Simulation summary

formula, system, theory, remark, result
F substituting for one Si atom at a depth of 0.4 Å in Sc-terminated ScSi(010), "axes c < a < b, F relaxes off the site", rev-vdW-DF2, "run without spin, though it may be magnetic", height h of F above the top atoms of the bare surface 1.16 angstrom; F offset from the lattice site 2.00 angstrom; nearest-neighbor F–Sc distance 2.11 angstrom; Bader net atomic charge Q(F) -0.82 e; largest atomic displacement in the host lattice 0.18 angstrom
the transition state for diffusion of F into the stepped Mo(321) surface, "1.8 F atoms/nm², between its most stable site on the surface and that up to 2.15 Å deep", rev-vdW-DF2, -, height h of F above the top atoms of the bare surface -2.37 angstrom; nearest-neighbor F–Mo distance 2.06 angstrom; Bader net atomic charge Q(F) -0.82 e